Calculated properties

- gallium zinc oxide (amorphous, 2 Ga per 1 Zn), Ga atom (bonded to 4 O; 2.94 Å from the defect) at an O vacancy holding one H (charge +1; as H on metal; the missing O was bonded to 3 Ga; nearest metals Ga at 1.8 Å, Ga at 1.9 Å, Ga at 2.9 Å, Ga at 3.5 Å and Zn at 3.5 Å): LAK on r2SCAN geometries (remark: such values missed their lab check; a learned potential made the glass) quadrupole interaction constant C_Q of the ⁷¹Ga nucleus 26.4 MHz
- hydrogen interstitial (H_i) in amorphous Ga-Sn oxide with Ga:Sn = 1:1: r2SCAN (remark: a learned potential made the glass; not checked against measurements; the RPA puts such levels lower in energy; some of its traps are shallow in r2SCAN, and may ionise in a larger cell) site-to-site standard deviation of the +1/-1 thermodynamic transition level 0.20 eV, transition energy E(+1/-1), standard deviation over sites, after any downhill jump in each charge state 0.20 eV